[r2SCAN] ScInS3(311) surface (Fddd): specific surface energy = 0.48 J/m2
[r2SCAN] Fe4CoAl(001) surface (P4/mmm): specific surface energy = 2.04 J/m2
[r2SCAN] In3AlP4(102) surface (I-42m): specific surface energy = 0.80 J/m2
[r2SCAN] CaO (Pm-3m), (210) surface (remark: perhaps lowered by a distortion): specific surface energy = 0.64 J/m2; vs observed: CaO (Fm-3m): mean surface energy = 1.31 J/m² (heat of solution)
[r2SCAN] Sc2FeRh5B2(111) surface (P4/mbm): specific surface energy = 2.36 J/m2
[r2SCAN] MgCdGe2P4(116) surface (I-4): specific surface energy = 0.84 J/m2
[r2SCAN] Mn12Ge5 (R32), (11-23) surface: specific surface energy = 1.43 J/m2
[r2SCAN] Co3Ga2Ge2 (Immm), (010) surface: specific surface energy = 1.27 J/m2
[r2SCAN] KAg9Zn2(301) surface (I41/amd): specific surface energy = 0.82 J/m2
[r2SCAN+rVV10] Li2CaI4(221) surface (Cmmm): specific surface energy = 0.28 J/m2
[r2SCAN] FeSb2O6(101) surface (P42/mnm): specific surface energy = 0.96 J/m2
[r2SCAN] LaNb4O6 (P4/mmm), (100) surface: specific surface energy = 1.40 J/m2
[r2SCAN+rVV10] MnNb3S6(0001) surface (P6322): specific surface energy = 0.80 J/m2
[r2SCAN] calcium-ferrite-type CaGa2O4 (Pnma), (100) surface: specific surface energy = 1.30 J/m2
[r2SCAN] MnOs3(10-10) surface (P63/mmc): specific surface energy = 2.87 J/m2
[r2SCAN] Pt7Cu (Fm-3m), (110) surface: specific surface energy = 1.98 J/m2
[r2SCAN] Ba3MnN3 (P63/m), (10-11) surface: specific surface energy = 0.54 J/m2
[r2SCAN] LiPrGe2(210) surface (Pnma): specific surface energy = 0.81 J/m2
[r2SCAN] MgTa2N3(11-22) surface (P63/mcm): specific surface energy = 2.47 J/m2
[r2SCAN] CaFeAl4 (Pmma), (102) surface: specific surface energy = 1.23 J/m2
[r2SCAN] CdPuO4(010) surface (Cmmm): specific surface energy = 0.52 J/m2
[r2SCAN] Cu2InAlSe3S(010) surface (P1): specific surface energy = 0.45 J/m2
[r2SCAN] Mg2Si2As3P(30-1) surface (C2): specific surface energy = 0.78 J/m2
[r2SCAN] MnCo3Si4 (R3), (11-20) surface: specific surface energy = 2.06 J/m2
[r2SCAN] La8Ge5Se(112) surface (I-4): specific surface energy = 0.91 J/m2
[r2SCAN+rVV10] Bi2GeTe4(0001) surface (R-3m): specific surface energy = 0.15 J/m2
[r2SCAN] magnesiocoulsonite (MgV2O4), (111) surface plane: specific surface energy = 1.77 J/m2
[r2SCAN] calcium nickel nitride (CaNiN) (P42/mmc), (102) surface plane, NM calculation: specific surface energy = 1.54 J/m2
[r2SCAN] Co4Ga3Sn(0001) surface (R-3m): specific surface energy = 1.24 J/m2
[r2SCAN] La2RuN3(110) surface (Immm): specific surface energy = 1.10 J/m2
[r2SCAN] Ba4In6O13(010) surface (Iba2): specific surface energy = 1.09 J/m2
[PBEsol] Ti3NbAl2(0001) surface (P-3m1): specific surface energy = 2.22 J/m2